First-principles data

Ca2HfTiO6 (space group I4/m) (+1.6% uniaxial strain along [100]) was studied in vdW-DF2, where its theoretical bandgap equals 2.7 eV.